DFT results

Within vdW-DF-cx, SrLaAg2Sn2 (P-3m1, trigonal) is found to have a ΔH_f of -0.59 eV atom⁻¹.
Within HSE06, YIrNiP2 (I-4m2) is found to have a ΔH_f of -1.05 eV atom⁻¹.
RbNa2BN2 (I4/mmm, tetragonal) was studied in rev-vdW-DF2, where its ΔH_f equals -0.62 eV atom⁻¹.
MoCu6Zn (P4/mmm, tetragonal) was studied in r²SCAN, where its ΔH_f equals 0.19 eV atom⁻¹.
Zr3PdAl3Ge2 (P-62m) was studied in GGA-PBEsol, where its ΔH_f equals -0.74 eV atom⁻¹.
Within r²SCAN+D3(BJ)-ATM, LiRhS2 (P-3m1, trigonal) is found to have a ΔH_f of -1.05 eV atom⁻¹.
Within r²SCAN, LaAuIn5 (P4/mmm, tetragonal) is found to have a ΔH_f of -0.45 eV atom⁻¹.
Experiment gives CaO (rock salt, Fm-3m) a formation enthalpy of -151.7 kcal/mol. Within HSE06, B3 quicklime (remark: doubtful: it includes the strain energy of another functional's geometry) is found to have a ΔH_f of -2.82 eV atom⁻¹.
K2Li4BiAs (Pmm2, orthorhombic) was studied in rVV10, where its ΔH_f equals -0.56 eV atom⁻¹.
Within OFR2, Pb2CaAsBr2Cl (P4/mmm, tetragonal) is found to have a ΔH_f of -1.15 eV atom⁻¹.
Mg3CdAt8 (I-42m, tetragonal) was studied in rVV10, where its ΔH_f equals -0.86 eV atom⁻¹.
TmLa2O4I (P4/mmm) was studied in SevenNet-l3i5 (machine-learned potential), where its ΔH_f equals -3.19 eV atom⁻¹.
Ge3Pb6C (R3m) was studied in r²SCAN+SOC, where its ΔH_f equals 0.55 eV atom⁻¹.
Zr3Si3N8 (R-3m) was studied in MACE-MPA-0 (machine-learned potential), where its ΔH_f equals -0.99 eV atom⁻¹.
Within PET-OMAD-S (machine-learned potential), Ca4Ir2PdPtZn2 (Cm) is found to have a ΔH_f of -0.57 eV atom⁻¹.
Within HSE06, Hf2Ru3Sn (P-3m1, trigonal) is found to have a ΔH_f of -0.93 eV atom⁻¹.
Be2Zn3CdSe4Te2 (P1) was studied in r²SCAN, where its ΔH_f equals -0.71 eV atom⁻¹.
Mo4AsP7 (P3m1, trigonal) was studied in SCAN (remark: doubtful: it includes the strain energy of another functional's geometry), where its ΔH_f equals -0.46 eV atom⁻¹.
Ba2SrAg (P4mm, tetragonal) was studied in r²SCAN, where its ΔH_f equals -0.11 eV atom⁻¹.
ZnCdAl2Cl8 (P1) was studied in LDA, where its ΔH_f equals -1.61 eV atom⁻¹.
Within HSE06, PtPdNi4 (F-43m, cubic) is found to have a ΔH_f of -0.03 eV atom⁻¹.
Within r²SCAN, YAgSe2 (P-3m1, trigonal) is found to have a ΔH_f of -1.42 eV atom⁻¹.
InGaAl2Sb4 (C2/m, monoclinic) was studied in WC (remark: doubtful: it includes the strain energy of another functional's geometry), where its ΔH_f equals 0.01 eV atom⁻¹.
Within HSE06, PbSi5C6 (Pmm2, orthorhombic) is found to have a ΔH_f of 0.08 eV atom⁻¹.